Task: estimate the transition-state theory on rev-vdW-DF2//r2SCAN+rVV10 result for the reaction aniline → C6H6N* + H* (by C-H scission, on the surface's metal atoms) on W(110) with a (2×1) array of threefold-coordinated O adatoms at a coverage of 0.5 ML (1.13 nm² cell, gas at 10 Pa) (remark: this method missed its lab check on sticking probabilities; assumes that the H is carried off).
Answer: log10(r<sub>net</sub> / s⁻¹) per site at 150 °C, competing reactions neglected 1.0, log10(r<sub>net</sub> / s⁻¹) per site at 250 °C, competing reactions neglected 0.6, log10(r<sub>net</sub> / s⁻¹) per site at 350 °C, competing reactions neglected 0.3 and log10(r<sub>net</sub> / s⁻¹) per site at 450 °C, competing reactions neglected 0.2